DFT results

Crystal; Space group; Case; Method; Remark; Result
gas-phase reaction Mo(CO)5(PMe3) → Mo(CO)5 + PMe3; -; -; ωB97M(2)//PBE0-D3(BJ); this method missed its lab check; bond dissociation enthalpy at 298 K 203.0 kJ mol⁻¹
hexagonal La2O3; P-3m1; Mn on La's site, net spin 2 μB at charge +2 and 3 μB at charge +1; DD-r²SCAN; "one charge is never the lowest (negative U); the host also self-traps holes; such values missed their lab check"; "classical (Franck-Condon) emission energy for radiative hole capture at charge +1 0.30 eV; vertical optical transition energy for hole ionization at q = +2 3.33 eV"
NaCl-type AlN with 4.17% Zn and 4.17% Zr substitution on the cation sublattice; -; stress-free, one quasi-random Al44Zn2Zr2N48 cell; r²SCAN+rVV10; -; volume per cation 17.01 Å3
2H-MoS2; -; B(Mo) center; r²SCAN+rVV10 with HSE06 band edges; "such peaks were too low in GaN; this method missed its lab check on levels"; luminescence band maximum for radiative capture of an electron by the defect with charge 0 1.01 eV
gas-phase dissociation HBr⁻ (in loosely held pieces) → Br⁻ + H; -; -; ωB97M-V//ωB97X-D3(BJ); "not checked against measurements; the ion is at best metastable"; reaction energy for dissociation at 0 K 0.17 eV
free-standing HfO2 slab (parent phase: polar orthorhombic Pca21, orientation: (111), cation layers: 5); -; polar axis c, 1×2 cell, with 3 × (OH⁻ added on the positive face and H⁺ added on the negative face) per 90 Å² cell; r²SCAN+rVV10; not checked against measurements; "effective coordination number in cation layer 1, counted from the positively polarized surface 5.9; effective coordination number in cation layer 2, counted from the positively polarized surface 7.0; effective coordination number in cation layer 3, counted from the positively polarized surface 6.8; effective coordination number in cation layer 4, counted from the positively polarized surface 6.7; effective coordination number in cation layer 5, counted from the positively polarized surface 5.9"
a-SiO2 slab with 4.1 surface OH per nm²; -; reaction CoCp(CO)2 → Co(C5H5)(CO)* + CO (CoCp(CO)2 = dicarbonyl(cyclopentadienyl)cobalt), 1.45 nm² cell, gas at 10 Pa; transition-state theory on HSE06-D3(BJ)//r²SCAN+rVV10; "r2SCAN+rVV10 missed its lab check on sticking probabilities; one patch of a glass that a learned potential made; the slab has a lower form; with estimated vibrations"; lg(k/s⁻¹) for the reaction starting from the adsorbed state, 250 °C -5.7
free pair of neutral aluminum and rhenium atoms; -; lowest electronic state found, spin-unrestricted; scalar-relativistic r²SCAN; -; "⟨S**2⟩ at r = 0.25 Å 0.00; ⟨S**2⟩ at r = 0.3 Å 0.00; ⟨S**2⟩ at r = 0.35 Å 0.00; ⟨S**2⟩ at r = 0.4 Å 0.00; ⟨S**2⟩ at r = 0.45 Å 0.00; ⟨S**2⟩ at r = 0.5 Å 0.00"